First-principles data

RPBE//rev-vdW-DF2 run on elementary step cyclo[CCH2CH2CHCHCH2CH2CH]* + O* -> cyclo[CCH2CH2CHCHCH2CHCH]* + OH* on the Rh(100) surface finished: activation barrier from the separately adsorbed reactants = 1.12 eV
r²SCAN+rVV10 run on amorphous SiO2 with 4.1 OH per nm², reaction O-H* + O-In(OH)2* → (O)2In(OH)* + H2O (condensation; following O-H* + InMe3 → O-InMe2* + CH4 and then O-InMe2* + H2O → O-InMe(OH)* + CH4 and then O-InMe(OH)* + H2O → O-In(OH)2* + CH4; the grafted In is bonded to one O and one OH of the surface), 1.45 nm² cell (remark: not checked against measurements; one patch of a glass that a learned potential made) finished: activation barrier = 0.18 eV, reverse barrier (from the adsorbed products) = 0.13 eV, overall barrier (largest rise from any state to a later one, desorption included) = 1.00 eV
DFT (PBEsol) run on one Mg adatom at the triangular-microfaceted B step of the Al(111) surface finished: energy at the step's foot relative to the terrace = -0.647 eV
r²SCAN+rVV10 run on α-PbO2-type TiO2 with 2 In and 1 Mo both substituting for Ti per 16 formula units, energetically preferred among sampled configurations, mechanically free, P1 structure (remark: not checked against measurements; the α-PbO2-type cell's phonons weren't tested) finished: mean bond length of Ti = 1.937 Å, effective coordination number of Ti = 5.4, mean bond length of Mo = 1.878 Å, effective coordination number of Mo = 5.3, mean bond length of In = 2.130 Å, effective coordination number of In = 5.9
r²SCAN molecular dynamics run on initially bare Cu(110), then modified (added Cl: 16.7 per nm²), recoil ejection of Cl from the surface, kick along the outward normal to the Cl atom, which has 2 Cl-Cu bonds to the surface and lies 2.61 Å below the highest atom, 0.72 nm² cell at 0 K, one trajectory after a recoil of 5.866 eV finished: rise of the Cl (at 77.76 fs) = 3.57 Å, rise of the Cl (at 91.66 fs) = 4.02 Å, rise of the Cl (at 110.13 fs) = 4.55 Å, rise of the Cl (at 130.1 fs) = 5.09 Å, rise of the Cl (at 147.74 fs) = 5.53 Å
r2SCAN meta-GGA run on diffusion of the interstitial N along the coincidence interface of NiAl(110) with Si-terminated 3C-SiC(111), commensurate 10:14 interface supercell, rotated 10.9°, SiC strained 1.4%/-0.6% (remark: this method missed its lab check; an idealized interface) finished: segregation energy from the same defect in bulk NiAl (negative if bound) = -2.94 eV
DD-r²SCAN run on zincblende gallium phosphide in F-43m, P-site Cl, μ_tot(q = +1) = 1 μB, μ_tot(q = 0) = 0 μB (remark: one charge is never the lowest (negative U); one vibration describes it poorly; from an extrapolated curve; such barriers missed their lab check, and real ones can be far lower) finished: classical capture barrier from the configuration-coordinate curves (hole capture at charge 0) = 0.00 eV
r²SCAN+rVV10 run on FSG (SiOF) with 7 at.% F (modeled as Si36F8O68), reaction Si-F + H2S → Si-SH + HF of one molecule with one Si-F bond, at one 1.58 Å bond picked for a low transition state, with the attacked Si bonded to 1 F and 3 O, and the leaving F to 1 Si, in the product (remark: the glass is a bond-switching model) finished: Bader charge of the attacked Si = 3.14 e, Bader charge of the molecule's S = -0.66 e
DD-PBE0 on HSE06 geometries run on zinc-blende SiGe in F-43m, P on Ge's site next to P on Si's site, an ordered alloy, charge +1, spin 1/2, about C3v symmetry, nucleus: P with 3 Si at 2.30 Å, part of the defect, 2.68 Å from the atom with the most spin (remark: the isotropic part lacks core polarization) finished: isotropic ³¹P hyperfine coupling a = 778 MHz, axial ³¹P hyperfine coupling b (A∥ = a + 2b) = 83.2 MHz
r²SCAN+rVV10 run on SF6 adsorbed on bare hexagonal La2O3(0001), coverage 0.83 per nm², reacted: split into SF4 (on La) and 2 × F (on La), 2 S-F bonds opened (remark: not checked against measurements; other products may be lower) finished: reactive adsorption energy from the gas (negative if exothermic) = -1.48 eV
HSE06 hybrid DFT run on InAl3As4 in P-43m, Mo on In's site, an ordered alloy, with the pure elements as reservoirs (remark: a hybrid suits this metal reservoir poorly; not checked against measurements) finished: most stable charge with Fermi level in mid gap = 0.00 e, formation energy with Fermi level at valence band top (charge +1) = 1.60 eV
HSE06 hybrid DFT run on Ga7AlAs8 in F-43m, interstitial Pt, an ordered alloy (remark: a lower state may be missing; a further charge may be stable; this method missed its lab check) finished: highest stable charge = 1 e, lowest stable charge = 0.00 e